Simulation summary

MoTaCN (space group P-3m1), P_C, 1/8 substitution / HSE06 (remark: doubtful: it includes the strain energy of another functional's geometry) / substitution energy 0.1 eV
AlTl2NaF6(110) (space group Fm-3m), slab thickness = 5.9 Å / r2SCAN / surface energy 0.4 J/m2
In2Sc2Y3N7 (space group Imm2), neutral V_N (site 2 of 7), 28-atom simulation cell, with respect to the elemental phases / PBEsol / formation energy 2.2 eV
Al2NiTi (space group Cmcm) / HSE06 / computed band gap 0.0 eV
Zn2HgS3 (space group R3), neutral V_Zn (site 2 of 2), 24-atom simulation cell, with respect to the elemental phases / PBEsol / formation energy 3.6 eV
ZnCu2SiSe4 (space group P1) / PET-OMAD-S (machine-learned potential) / formation energy -0.4 eV/atom
pyrite NaO2(110), slab thickness = 7.7 Å / HSE06 / computed smallest direct gap 2.555 eV
Co3RhRu3(11-20) (space group R3m), slab thickness = 6.5 Å / vdW-DF2 / density of states within about 0.2 eV of the Fermi level 1.351 states/eV per atom / spin polarisation near the Fermi level -8.50 % / largest spin moment on one atom 1.728 μB
Cd4LaGd3Pd8 (space group Pm-3m) / PBEsol / density 10.30 g/cm³ / mean distance to the nearest neighbour 2.896 Å / lattice constant a 6.754 Å / mean distance from La to its 14 nearest neighbours 3.152 Å / mean distance from Gd to its 14 nearest neighbours 3.108 Å
L12 Tl3Y(111), slab thickness = 5.4 Å / PBEsol / work function 3.6 eV
Ag3SbSe3 (space group R-3), neutral V_Sb, 28-atom simulation cell, with respect to the elemental phases / mBEEF (remark: doubtful: it includes the strain energy of another functional's geometry) / formation energy 1.1 eV
Rh5ZrSc4(101) (space group P4/mmm), slab thickness = 12.4 Å / PBEsol / work function 3.6 eV
Pd8Ir(001) (space group I4/mmm), slab thickness = 3.9 Å / vdW-DF2 / computed band gap 0.0 eV
Cu4AgLi3Ba4As8 (space group I-42m) / HSE06 / volume 21 Å³/atom
ZnNa2O2 (space group P2_1/c), neutral V_Na (site 1 of 2), supercell of 40 atoms / r2SCAN / mean outward shift of the defect site's first shell of neighbours 0.149 Å / largest shift of a host atom 0.365 Å
Ga6InP7 (space group Imm2), neutral V_P (site 3 of 4), supercell of 28 atoms / r2SCAN / mean outward shift of the defect site's first shell of neighbours -0.205 Å / largest shift of a host atom 0.812 Å
Al (space group R-3m) / HISS / computed band gap 0.0 eV; vs measured: Al (Fm-3m): band gap 0 eV (a metal, no gap)
ZrMg3 (space group P4/mmm), neutral Kr_i, supercell of 48 atoms / HSE06 / density of states within about 0.4 eV of the Fermi level 0.453 states/eV per atom
CoC4N2H8O4 (space group C2/m), 2D sheet, thickness of 2 layers / PBEsol+DMFT / largest lasting moment of a d shell in the paramagnet 2.869 μB / largest instantaneous moment of a d shell 2.895 μB
AuCu3-type Sn3Y (space group Pm-3m) / PBEsol / volume 25 Å³/atom
Zn2Rh2Sr (space group I4/mmm) / MACE-MPA-0 (machine-learned potential) (remark: without LO-TO splitting) / highest zone-center phonon frequency 173 cm-1
V3Se4 (space group C2/m) / r2SCAN (remark: doubtful) / density of states within about 0.4 eV of the Fermi level 0.442 states/eV per atom / spin polarisation near the Fermi level 38.65 %
Mo3Al2C (space group P4132), Cd substituting for Al, 1 in 8 / r2SCAN / lattice constant a 6.883 Å / mean distance from the doped site to its 12 nearest neighbours 2.872 Å / change in volume per atom 1.311 %
W2InRbO8 (space group P-3m1), P_O (1-fold site), P doping level: 4.17% / HSE06 / computed widest gap near the Fermi level 2.323 eV / computed gap between filled and empty levels 1.033 eV / net spin moment of the cell 1 μB / largest spin moment on one atom 0.343 μB
ilmenite-type NbLiO3, B_Li, B doping level: 12.5% / sX-LDA / computed widest gap near the Fermi level 4.552 eV / computed gap between filled and empty levels 0.514 eV; vs measured: undoped NbLiO3 (R3c): optical gap 3.78 eV (single crystal, indirect, non-reduced crystal, optical absorption)
Ir2Ta(010) (space group Cmmm), slab thickness = 18.0 Å / BLYP / work function 4.1 eV
AuYO(100) (space group P4/nmm), slab thickness = 7.6 Å / HSE06 / computed smallest direct gap 0.880 eV
Ga8P3As5 (space group Cm), neutral V_As (site 5 of 5), 32-atom simulation cell, with respect to the elemental phases / PBEsol+D3(BJ) (remark: doubtful: it includes the strain energy of another functional's geometry) / formation energy 3.1 eV
Sn2Ge2Si3 (space group Cm), neutral V_Sn (next to 3 Si and 1 Sn), supercell of 42 atoms / OFR2 / computed gap between filled and empty levels 0.000 eV
BiInAg(110) (space group F-43m), slab thickness = 12.0 Å / HSE03 / computed band gap 0.0 eV
Ag2NiGaF8 (space group Cmmm), (010) surface, 11.1 Å film / r2SCAN / net magnetic moment 0.1 μB/atom
AuCu2Sn3 (space group P63/mmc) / PBEsol / density of states within about 0.4 eV of the Fermi level 0.322 states/eV per atom